Computed values

4H-silicon carbide, Li_{C}, 4H polytype, Li displaced from the quasi-cubic C site into a vacancy-interstitial-like configuration, q = +3 by DFT (r2SCAN) => Li off-centering distance d_off 1.70 Å